Relaxed structures from a DFT study of CF adsorbed on hydroxylated anatase TiO2(001), with 4.7 terminal OH per nm²

They can include metastable forms and reference structures, such as a clean host or a free molecule. Learned potentials proposed many of the starting structures, and made any amorphous part.

A slab (CFH12O78Ti36, net moment 1 μB), relaxed in r2SCAN+rVV10 with the first 63 atoms held:
128
Lattice="11.3252 0 0 0 11.3252 0 0 0 29" pbc="T T F"
H 8.209 0.358 5
H 1.219 0.565 5.51
H 5.074 3.08 5.616
O 7.602 0.597 5.709
H 11.316 2.146 5.725
O 0.296 0.587 5.818
O 3.492 0.589 5.821
H 3.692 1.567 5.768
H 7.426 2.144 5.76
O 11.254 3.138 5.788
O 4.137 3.077 5.883
O 7.269 3.125 5.881
O 0.017 5.879 6.621
O 3.733 5.895 6.627
O 7.56 5.909 6.598
O 11.28 9.149 6.622
O 3.805 9.166 6.598
O 7.571 9.197 6.658
Ti 11.31 4.165 7.205
Ti 3.755 10.856 7.22
Ti 7.536 10.867 7.233
Ti 3.772 4.221 7.28
Ti 7.527 4.213 7.252
Ti 11.322 10.812 7.269
Ti -0.001 7.499 7.414
Ti 3.772 7.538 7.405
Ti 7.549 7.511 7.417
O 9.453 11.131 7.65
O 5.666 11.151 7.643
O 1.909 3.917 7.657
O 9.411 4.004 7.693
O 5.644 4.198 7.778
O 5.663 7.532 7.775
O 9.434 7.519 7.785
O 1.884 7.566 7.78
O 1.871 10.9 7.752
O 3.765 3.738 9.233
O 7.541 3.722 9.218
O 11.323 3.737 9.187
O 7.551 11.246 9.197
O 11.315 11.25 9.237
O 3.781 11.277 9.204
O 3.774 7.502 9.328
O 7.546 7.479 9.333
O 11.324 7.494 9.337
Ti 1.874 3.714 9.639
Ti 9.431 3.734 9.633
Ti 5.655 11.305 9.639
Ti 9.438 11.298 9.65
Ti 5.659 3.75 9.663
Ti 1.887 7.501 9.727
Ti 5.658 7.518 9.728
Ti 9.437 7.51 9.728
Ti 1.89 11.271 9.658
O 1.877 1.839 10.058
O 5.665 1.846 10.059
O 9.434 1.844 10.06
O 1.883 5.615 10.093
O 5.657 5.631 10.125
O 9.435 5.617 10.103
O 1.894 9.389 10.119
O 5.66 9.404 10.093
O 9.427 9.398 10.096
O 5.637 11.291 11.635
O 9.419 11.296 11.642
O 1.937 3.715 11.657
O 5.657 3.733 11.699
O 9.373 3.724 11.664
O 1.849 7.494 11.701
O 5.66 7.529 11.683
O 9.479 7.504 11.697
O 1.906 11.295 11.664
Ti 1.869 9.399 12.03
Ti 5.655 9.42 12.025
Ti 9.458 9.408 12.019
Ti 1.915 1.841 12.087
Ti 5.636 1.85 12.077
Ti 9.391 1.854 12.061
Ti 1.936 5.587 12.059
Ti 5.665 5.617 12.094
Ti 9.395 5.596 12.075
O 7.561 9.39 12.44
O 0 9.5 12.408
O 7.518 1.768 12.489
O 11.308 1.864 12.523
O 0.011 5.488 12.475
O 7.552 5.643 12.549
O 3.774 5.651 12.53
O 3.759 9.402 12.452
O 3.774 1.81 12.555
O 9.38 1.812 14.031
O 5.654 5.95 14.044
O 1.841 9.35 14.036
O 5.663 9.415 14.007
O 9.48 9.373 14.024
O 5.677 1.684 14.09
O 1.873 1.787 14.081
O 1.893 5.736 14.109
O 9.466 5.768 14.083
Ti 0.007 5.399 14.34
Ti 3.768 9.416 14.342
Ti 7.554 9.381 14.324
Ti 0.003 9.719 14.326
Ti 7.536 1.415 14.447
Ti 11.312 1.874 14.432
Ti 3.762 1.454 14.547
Ti 3.776 6.081 14.489
Ti 7.55 6.055 14.515
O 0.008 3.723 14.843
O 0.012 0.02 14.959
O 3.743 7.752 15.115
O 7.592 7.753 15.129
O 3.73 11.065 15.106
O 7.592 11.076 15.06
O 0 6.875 15.79
O 7.417 5.002 15.939
C 11.298 8.094 15.859
O 3.789 2.424 16.022
H 7.555 4.02 16.005
O 4.026 5 15.968
O 7.678 2.417 16.059
H 3.776 3.417 16.075
H 4.932 5.057 16.308
O 10.532 1.888 16.512
H 9.635 2.274 16.515
H 10.408 0.954 16.722
H 7.002 2.183 16.709
F 11.229 8.552 17.129

A slab (CFH12O78Ti36, net moment 1 μB), relaxed in r2SCAN+rVV10 with the first 63 atoms held:
128
Lattice="11.3252 0 0 0 11.3252 0 0 0 29" pbc="T T F"
H 8.209 0.358 5
H 1.219 0.565 5.51
H 5.074 3.08 5.616
O 7.602 0.597 5.709
H 11.316 2.146 5.725
O 0.296 0.587 5.818
O 3.492 0.589 5.821
H 3.692 1.567 5.768
H 7.426 2.144 5.76
O 11.254 3.138 5.788
O 4.137 3.077 5.883
O 7.269 3.125 5.881
O 0.017 5.879 6.621
O 3.733 5.895 6.627
O 7.56 5.909 6.598
O 11.28 9.149 6.622
O 3.805 9.166 6.598
O 7.571 9.197 6.658
Ti 11.31 4.165 7.205
Ti 3.755 10.856 7.22
Ti 7.536 10.867 7.233
Ti 3.772 4.221 7.28
Ti 7.527 4.213 7.252
Ti 11.322 10.812 7.269
Ti -0.001 7.499 7.414
Ti 3.772 7.538 7.405
Ti 7.549 7.511 7.417
O 9.453 11.131 7.65
O 5.666 11.151 7.643
O 1.909 3.917 7.657
O 9.411 4.004 7.693
O 5.644 4.198 7.778
O 5.663 7.532 7.775
O 9.434 7.519 7.785
O 1.884 7.566 7.78
O 1.871 10.9 7.752
O 3.765 3.738 9.233
O 7.541 3.722 9.218
O 11.323 3.737 9.187
O 7.551 11.246 9.197
O 11.315 11.25 9.237
O 3.781 11.277 9.204
O 3.774 7.502 9.328
O 7.546 7.479 9.333
O 11.324 7.494 9.337
Ti 1.874 3.714 9.639
Ti 9.431 3.734 9.633
Ti 5.655 11.305 9.639
Ti 9.438 11.298 9.65
Ti 5.659 3.75 9.663
Ti 1.887 7.501 9.727
Ti 5.658 7.518 9.728
Ti 9.437 7.51 9.728
Ti 1.89 11.271 9.658
O 1.877 1.839 10.058
O 5.665 1.846 10.059
O 9.434 1.844 10.06
O 1.883 5.615 10.093
O 5.657 5.631 10.125
O 9.435 5.617 10.103
O 1.894 9.389 10.119
O 5.66 9.404 10.093
O 9.427 9.398 10.096
O 5.667 11.297 11.637
O 9.431 11.291 11.622
O 1.882 3.724 11.673
O 5.634 3.726 11.693
O 9.468 3.718 11.684
O 1.883 7.511 11.674
O 5.704 7.516 11.696
O 9.4 7.506 11.704
O 1.873 11.292 11.665
Ti 1.878 9.409 12.023
Ti 5.682 9.416 12.021
Ti 9.407 9.407 12.021
Ti 5.704 1.849 12.081
Ti 9.408 1.832 12.081
Ti 1.867 1.862 12.053
Ti 1.899 5.62 12.062
Ti 5.693 5.606 12.102
Ti 9.413 5.578 12.088
O 3.774 9.371 12.418
O 11.311 9.404 12.427
O 3.735 1.73 12.533
O 7.547 1.855 12.502
O 3.784 5.646 12.503
O 11.314 5.683 12.506
O 7.546 9.445 12.453
O 0.028 1.796 12.554
O 7.565 5.603 12.594
O 9.446 1.505 14.02
O 1.882 5.949 13.993
O 1.882 9.371 13.996
O 5.649 9.398 13.995
O 9.433 9.478 14.005
O 5.626 1.704 14.055
O 9.49 5.681 14.145
O 5.641 5.802 14.102
O 1.897 1.888 14.214
Ti 3.774 9.359 14.297
Ti 11.31 9.418 14.309
Ti 3.759 1.451 14.411
Ti 3.78 6.035 14.425
Ti 11.32 6.07 14.402
Ti 7.543 9.403 14.383
Ti 7.555 1.402 14.548
Ti 11.318 1.44 14.472
Ti 7.555 6.005 14.578
O 11.272 7.723 15.041
O 3.733 11.118 14.975
O 3.788 7.717 15.091
O 7.58 7.729 15.124
O 0.082 11.094 15.076
O 7.453 11.004 15.226
O 3.427 4.715 15.682
O 7.578 2.431 15.892
O 10.925 2.591 15.929
O 0.507 4.859 15.901
H 0.093 3.889 15.976
H 7.527 3.955 16.015
H 1.484 4.764 15.954
O 7.501 4.969 15.996
H 9.98 2.598 16.157
H 4.088 4.427 16.322
O 4.362 2.163 16.37
H 5.828 0.765 16.751
C 5.283 1.68 16.989
F 5.642 2.223 18.12

A slab (CFH12O78Ti36, net moment 1 μB), relaxed in r2SCAN+rVV10 with the first 63 atoms held:
128
Lattice="11.3252 0 0 0 11.3252 0 0 0 29" pbc="T T F"
H 8.209 0.358 5
H 1.219 0.565 5.51
H 5.074 3.08 5.616
O 7.602 0.597 5.709
H 11.316 2.146 5.725
O 0.296 0.587 5.818
O 3.492 0.589 5.821
H 3.692 1.567 5.768
H 7.426 2.144 5.76
O 11.254 3.138 5.788
O 4.137 3.077 5.883
O 7.269 3.125 5.881
O 0.017 5.879 6.621
O 3.733 5.895 6.627
O 7.56 5.909 6.598
O 11.28 9.149 6.622
O 3.805 9.166 6.598
O 7.571 9.197 6.658
Ti 11.31 4.165 7.205
Ti 3.755 10.856 7.22
Ti 7.536 10.867 7.233
Ti 3.772 4.221 7.28
Ti 7.527 4.213 7.252
Ti 11.322 10.812 7.269
Ti -0.001 7.499 7.414
Ti 3.772 7.538 7.405
Ti 7.549 7.511 7.417
O 9.453 11.131 7.65
O 5.666 11.151 7.643
O 1.909 3.917 7.657
O 9.411 4.004 7.693
O 5.644 4.198 7.778
O 5.663 7.532 7.775
O 9.434 7.519 7.785
O 1.884 7.566 7.78
O 1.871 10.9 7.752
O 3.765 3.738 9.233
O 7.541 3.722 9.218
O 11.323 3.737 9.187
O 7.551 11.246 9.197
O 11.315 11.25 9.237
O 3.781 11.277 9.204
O 3.774 7.502 9.328
O 7.546 7.479 9.333
O 11.324 7.494 9.337
Ti 1.874 3.714 9.639
Ti 9.431 3.734 9.633
Ti 5.655 11.305 9.639
Ti 9.438 11.298 9.65
Ti 5.659 3.75 9.663
Ti 1.887 7.501 9.727
Ti 5.658 7.518 9.728
Ti 9.437 7.51 9.728
Ti 1.89 11.271 9.658
O 1.877 1.839 10.058
O 5.665 1.846 10.059
O 9.434 1.844 10.06
O 1.883 5.615 10.093
O 5.657 5.631 10.125
O 9.435 5.617 10.103
O 1.894 9.389 10.119
O 5.66 9.404 10.093
O 9.427 9.398 10.096
O 5.638 11.287 11.605
O 9.444 11.3 11.644
O 1.861 3.723 11.674
O 5.675 3.72 11.696
O 9.43 3.728 11.681
O 1.893 7.504 11.691
O 5.648 7.515 11.708
O 9.436 7.512 11.687
O 1.887 11.297 11.659
Ti 1.889 9.408 12.027
Ti 5.649 9.411 12.016
Ti 9.439 9.414 12.013
Ti 5.632 1.824 12.054
Ti 1.888 1.854 12.084
Ti 9.439 1.867 12.066
Ti 1.878 5.605 12.097
Ti 5.65 5.589 12.095
Ti 9.449 5.611 12.097
O -0.001 9.395 12.424
O 3.771 9.425 12.439
O 7.543 9.419 12.417
O 3.758 1.841 12.527
O 7.56 1.775 12.504
O 11.308 1.786 12.56
O 3.783 5.626 12.556
O 11.321 5.622 12.552
O 7.534 5.655 12.552
O 5.668 1.445 13.965
O 1.881 9.434 14.003
O 9.432 9.42 13.982
O 5.664 9.488 13.994
O 1.885 1.748 14.107
O 9.402 1.832 14.138
O 1.888 5.892 14.059
O 9.43 5.876 14.066
O 5.66 5.695 14.166
Ti 3.771 9.441 14.339
Ti 7.546 9.421 14.304
Ti 11.322 9.423 14.317
Ti 7.542 1.421 14.407
Ti 3.784 1.438 14.495
Ti 0 1.474 14.486
Ti -0.001 6.093 14.513
Ti 3.774 6.068 14.496
Ti 7.543 6.061 14.466
O 7.516 7.745 15.047
O 11.292 11.132 15.047
O 3.807 7.757 15.068
O 11.316 7.791 15.11
O 3.732 11.085 15.136
O 7.62 11.11 15.064
O 4.186 2.535 15.868
O 6.974 2.606 15.887
F 0.019 2.511 15.981
H 5.985 2.601 15.991
H 3.914 3.496 15.977
H 7.313 3.602 15.977
O 7.764 4.923 15.964
O 3.537 5 16.002
O 0.006 5.098 16.001
H 0.017 4.125 16.093
H 8.641 4.962 16.373
H 2.659 5.065 16.402
C 9.29 2.046 18.113
O 9.256 3.173 18.099

A slab (H12O78Ti36), relaxed in r2SCAN+rVV10 with the first 63 atoms held:
126
Lattice="11.3252 0 0 0 11.3252 0 0 0 29" pbc="T T F"
H 8.209 0.358 5
H 1.219 0.565 5.51
H 5.074 3.08 5.616
O 7.602 0.597 5.709
H 11.316 2.146 5.725
O 0.296 0.587 5.818
O 3.492 0.589 5.821
H 3.692 1.567 5.768
H 7.426 2.144 5.76
O 11.254 3.138 5.788
O 4.137 3.077 5.883
O 7.269 3.125 5.881
O 0.017 5.879 6.621
O 3.733 5.895 6.627
O 7.56 5.909 6.598
O 11.28 9.149 6.622
O 3.805 9.166 6.598
O 7.571 9.197 6.658
Ti 11.31 4.165 7.205
Ti 3.755 10.856 7.22
Ti 7.536 10.867 7.233
Ti 3.772 4.221 7.28
Ti 7.527 4.213 7.252
Ti 11.322 10.812 7.269
Ti -0.001 7.499 7.414
Ti 3.772 7.538 7.405
Ti 7.549 7.511 7.417
O 9.453 11.131 7.65
O 5.666 11.151 7.643
O 1.909 3.917 7.657
O 9.411 4.004 7.693
O 5.644 4.198 7.778
O 5.663 7.532 7.775
O 9.434 7.519 7.785
O 1.884 7.566 7.78
O 1.871 10.9 7.752
O 3.765 3.738 9.233
O 7.541 3.722 9.218
O 11.323 3.737 9.187
O 7.551 11.246 9.197
O 11.315 11.25 9.237
O 3.781 11.277 9.204
O 3.774 7.502 9.328
O 7.546 7.479 9.333
O 11.324 7.494 9.337
Ti 1.874 3.714 9.639
Ti 9.431 3.734 9.633
Ti 5.655 11.305 9.639
Ti 9.438 11.298 9.65
Ti 5.659 3.75 9.663
Ti 1.887 7.501 9.727
Ti 5.658 7.518 9.728
Ti 9.437 7.51 9.728
Ti 1.89 11.271 9.658
O 1.877 1.839 10.058
O 5.665 1.846 10.059
O 9.434 1.844 10.06
O 1.883 5.615 10.093
O 5.657 5.631 10.125
O 9.435 5.617 10.103
O 1.894 9.389 10.119
O 5.66 9.404 10.093
O 9.427 9.398 10.096
O 1.927 3.723 11.649
O 5.66 11.29 11.617
O 5.664 3.721 11.698
O 9.378 3.729 11.657
O 1.9 7.495 11.691
O 5.66 7.532 11.689
O 9.424 7.503 11.687
O 1.819 11.295 11.67
O 9.49 11.3 11.654
Ti 5.661 9.417 12.046
Ti 1.875 1.847 12.103
Ti 5.649 1.83 12.097
Ti 9.434 1.86 12.087
Ti 1.955 5.592 12.07
Ti 5.67 5.601 12.098
Ti 9.368 5.602 12.083
Ti 1.823 9.408 12.066
Ti 9.492 9.415 12.057
O 7.563 9.431 12.436
O 3.755 9.452 12.44
O 3.76 1.795 12.518
O 7.557 1.779 12.515
O 11.304 1.96 12.517
O 0.007 5.602 12.466
O 3.794 5.668 12.493
O 7.532 5.662 12.518
O 11.32 9.33 12.47
O 5.661 1.556 14.019
O 9.413 5.67 14.042
O 1.856 9.32 14.017
O 9.462 9.324 14.006
O 5.659 9.429 13.995
O 1.862 1.832 14.066
O 9.428 1.846 14.109
O 1.943 5.634 14.056
O 5.652 5.803 14.057
Ti 11.321 5.64 14.329
Ti 3.75 9.412 14.327
Ti 7.57 9.385 14.329
Ti 3.755 1.438 14.508
Ti 7.562 1.422 14.481
Ti 11.312 2.222 14.51
Ti 3.78 6.04 14.495
Ti 7.539 6.026 14.543
Ti 11.321 9.014 14.527
O 0.021 3.907 15.02
O 0.017 7.302 15.076
O 3.785 7.715 15.061
O 7.542 7.731 15.099
O 3.69 11.064 15.092
O 7.617 11.07 15.066
O 3.9 2.443 15.963
O 7.256 2.483 15.966
H 3.843 3.438 16.04
O 3.915 5.022 16.041
O 7.485 5.055 16.016
O 11.305 10 15.975
O 0.017 1.254 16.092
H 7.492 4.061 16.073
H 11.294 10.989 16.106
H 6.353 2.394 16.311
H 4.694 5.226 16.578
H 0.597 1.559 16.799
